Calculated properties

CoMnS₃ in P1̄
functional: r²SCAN
log moment slope with log volume: 0.30
hydrostatic bulk modulus: 46.8 GPa

C7H10ClN in Pca21
functional: r2SCAN+rVV10
electrons per atom (filled shells, C 2p): 2.9
band centre from the valence band top (filled shells, C 2p): -4.21 eV
electrons per atom (filled shells, H 1s): 0.6
band centre from the valence band top (filled shells, H 1s): -5.64 eV
electrons per atom (filled shells, N 2p): 3.9
band centre from the valence band top (filled shells, N 2p): -7.68 eV

Ba₃Fe₂ZrO₈ in P3̄m1
functional: r2SCAN+U
mean Bader basin volume (Ba): 23.9 Å³
mean Bader basin volume (Fe): 9.6 Å³
mean Bader basin volume (Zr): 9.9 Å³
mean Bader basin volume (O): 15.4 Å³

Ti₄MnFe in P4/mmm
functional: r²SCAN
permittivity at 633 nm (ε1): 7.8
permittivity at 633 nm (ε2): 26